compound, space group, theory, remark, energy of mixing from AlN and InN in the Fm-3m structure [meV/atom]
ordered Al0.5In0.5N, "P4/mmm, #123", r²SCAN+D3(BJ), doubtful: it includes the strain energy of another functional's geometry, 328.3